Calculated properties

beta-silicon carbide, C self-interstitial, 3C polytype, charge +1, D2 but nearly D2d symmetry, atom: the defect's C, with 1 C and 2 Si as neighbours by DFT-r2SCAN -> Einstein frequency along the stiffest axis (all other atoms fixed) 1166 cm^-1, middle principal Einstein frequency of the atom with the rest of the lattice held fixed 816 cm^-1, Einstein wavenumber along the softest principal axis (all other atoms fixed) 396 cm^-1
cubic zinc sulfide, complex of an Al atom occupying a Zn lattice site and an interstitial H atom, charge 0, C3v symmetry, atom: the defect's Al, with 1 H and 4 S as neighbours by DFT-r2SCAN -> Einstein frequency along the stiffest axis (all other atoms fixed) 349 cm^-1, middle principal Einstein frequency of the atom with the rest of the lattice held fixed 349 cm^-1, Einstein wavenumber along the softest principal axis (all other atoms fixed) 337 cm^-1
zircon (ZrSiO4), complex of an Al atom occupying a Si lattice site and a P atom occupying a Si lattice site, charge 0, Cs symmetry, atom: the defect's P, with 4 O as neighbours by DFT-r2SCAN -> Einstein frequency along the stiffest axis (all other atoms fixed) 805 cm^-1, middle principal Einstein frequency of the atom with the rest of the lattice held fixed 712 cm^-1, Einstein wavenumber along the softest principal axis (all other atoms fixed) 701 cm^-1
HfSiO4 (hafnium silicate) (I41/amd), complex of a P atom occupying a Si lattice site and an Y atom occupying a Hf lattice site, charge -2, C1 symmetry, atom: the defect's P, with 3 O and 1 Si as neighbours by PBEsol at r²SCAN's lattice -> Einstein frequency along the stiffest axis (all other atoms fixed) 719 cm^-1
C (Fd-3m), N on C's site, charge -1, C3v symmetry, atom: the defect's N, with 3 C as neighbours by HSE06 at r²SCAN's lattice -> Einstein frequency along the stiffest axis (all other atoms fixed) 1047 cm^-1
HfZrO4 (HZO) (Pc), complex of a C atom occupying an O lattice site and an Y atom occupying a Zr lattice site, polar orthorhombic phase, Hf and Zr in alternate (001) planes, charge -1, at a 4-fold site of O, C1 symmetry, atom: the defect's C, with 1 O, 2 Hf, 1 Zr and 1 Y as neighbours by DFT-r2SCAN -> Einstein frequency along the stiffest axis (all other atoms fixed) 807 cm^-1, middle principal Einstein frequency of the atom with the rest of the lattice held fixed 586 cm^-1, Einstein wavenumber along the softest principal axis (all other atoms fixed) 535 cm^-1
wurtzite ZnO (P63mc), Na on Zn's site next to S on O's site, charge +1, C1 symmetry, atom: the defect's S, with 1 O, 2 Zn and 1 Na as neighbours by DFT-r2SCAN -> Einstein frequency along the stiffest axis (all other atoms fixed) 395 cm^-1, middle principal Einstein frequency of the atom with the rest of the lattice held fixed 309 cm^-1, Einstein wavenumber along the softest principal axis (all other atoms fixed) 271 cm^-1
AlN (aluminum nitride), complex of a Be atom occupying an Al lattice site and a Ge atom occupying an Al lattice site, charge +1, C1 symmetry, atom: the defect's Be, with 3 N as neighbours by DFT-r2SCAN -> Einstein frequency along the stiffest axis (all other atoms fixed) 672 cm^-1, middle principal Einstein frequency of the atom with the rest of the lattice held fixed 601 cm^-1, Einstein wavenumber along the softest principal axis (all other atoms fixed) 444 cm^-1